Simulation summary

Task: estimate the harmonic transition-state theory on RPBE//rev-vdW-DF2 result for the reaction Rh(C2H4)2(Cp)* → Rh(cyclo[CCHCHCHCH])(C2H4)2* + H* on Rh(211) precovered with 11.2 H per nm² (1.78 nm² cell) (remark: an adsorbate's ring lies on the surface, and has nearly left its metal; an adsorbed state may be short-lived; may be too fast, as any rise to the separated fragments isn't counted; the reactant is unbound in this method, so this means little).
Answer: log10 of the forward rate constant in s⁻¹ at 200 °C 4.8, log10 of the forward rate constant in s⁻¹ at 300 °C 6.2 and log10 of the forward rate constant in s⁻¹ at 400 °C 7.2

Task: estimate the harmonic transition-state theory on r2SCAN+rVV10//rev-vdW-DF2 result for the reaction Rh(CH2CHCH2)(CO)2* → Rh(CH2CHCH2)(CO)* + CO* on Al/Rh-terminated RhAl(110) precovered with 4.0 C2H5 per nm² (1.01 nm² cell) (remark: the same calculation in rev-vdW-DF2 missed its lab check on clean surfaces' barriers; the layer rearranges into a higher form than its reference, and a lower one may exist; may be too fast, as any rise to the separated fragments isn't counted).
Answer: log10 of the forward rate constant in s⁻¹ at 200 °C 10.6, log10 of the forward rate constant in s⁻¹ at 300 °C 11.0 and log10 of the forward rate constant in s⁻¹ at 400 °C 11.3

Task: estimate the harmonic transition-state theory on r2SCAN+rVV10//rev-vdW-DF2 result for the reaction Ni(CH2CHCH2)(Cp)* → Ni(Cp)* + CH2CHCH2* on Ni-terminated δ-Ni2Si(100) (axes b < a < c) (remark: the same calculation in rev-vdW-DF2 missed its lab check on barriers; an adsorbate's ring lies on the surface, and has nearly left its metal; the saddle is mainly another motion than the bond's breaking).
Answer: log10 of the forward rate constant in s⁻¹ at 200 °C 10.6, log10 of the forward rate constant in s⁻¹ at 300 °C 11.0 and log10 of the forward rate constant in s⁻¹ at 400 °C 11.3

Q: What does harmonic transition-state theory on RPBE//rev-vdW-DF2 give for AlClI2* → AlI2* + Cl* over the clean Al-terminated D023-ZrAl3(110) surface?
A: The log10 of the forward rate constant in s⁻¹ at 200 °C is 11.8, the log10 of the forward rate constant in s⁻¹ at 300 °C is 12.0, the log10 of the forward rate constant in s⁻¹ at 400 °C is 12.1, the 300 °C reverse rate constant per site at unit coverages, log10(k/s⁻¹) is 10.2 and the log₁₀ of the surface reaction probability per collision from the gas phase at 300 °C is 0.0.

Q: What does harmonic transition-state theory on optB88-vdW//rev-vdW-DF2 give for the reaction AlH3(N(CH3)3)* → AlH2(N(CH3)3)* + H* on Ir(111) precovered with 1.9 hfac per nm² (1.61 nm² cell, hfac: hexafluoroacetylacetonate) (remark: the same calculation in rev-vdW-DF2 missed its lab check on clean surfaces' barriers; it may split as it lands; may be too fast, as any rise to the separated fragments isn't counted)?
A: The log10 of the forward rate constant in s⁻¹ at 200 °C is 11.8, the log10 of the forward rate constant in s⁻¹ at 300 °C is 12.0 and the log10 of the forward rate constant in s⁻¹ at 400 °C is 12.2.

Task: estimate the harmonic transition-state theory on RPBE//rev-vdW-DF2 result for the reaction IrCl(CO)3* → Ir(CO)3* + Cl* on Si-terminated IrSi(011) (axes b < a < c) precovered with 10.2 H per nm² (1.57 nm² cell) (remark: the layer rearranges into a higher form than its reference, and a lower one may exist; may be too fast, as any rise to the separated fragments isn't counted).
Answer: log10 of the forward rate constant in s⁻¹ at 200 °C 2.8, log10 of the forward rate constant in s⁻¹ at 300 °C 4.2 and log10 of the forward rate constant in s⁻¹ at 400 °C 5.2

Q: What does harmonic transition-state theory on optB88-vdW//rev-vdW-DF2 give for the formation of SiHI2* and H* from SiH2I2* on the Ni/Si-terminated NiSi(111) slab with PF3 preadsorbed at a surface density of 2.6 nm⁻² (A = 1.16 nm²) (remark: the same calculation in rev-vdW-DF2 missed its lab check on clean surfaces' barriers; it may split as it lands; the barrier may be too high, as the path starts above the reactants' lowest state; the layer rearranges into a higher form than its reference, and a lower one may exist)?
A: The log10 of the forward rate constant in s⁻¹ at 200 °C is 5.9, the log10 of the forward rate constant in s⁻¹ at 300 °C is 7.0 and the log10 of the forward rate constant in s⁻¹ at 400 °C is 7.7.

Task: estimate the harmonic transition-state theory on r2SCAN+rVV10//rev-vdW-DF2 result for the reaction CHCHCHC* → CHCHC* + CH* on Al/Cu-terminated θ-CuAl2(101) (remark: the same calculation in rev-vdW-DF2 missed its lab check on barriers).
Answer: log10 of the forward rate constant in s⁻¹ at 200 °C -3.9, log10 of the forward rate constant in s⁻¹ at 300 °C -1.0, log10 of the forward rate constant in s⁻¹ at 400 °C 1.1 and 300 °C reverse rate constant per site at unit coverages, log10(k/s⁻¹) 0.8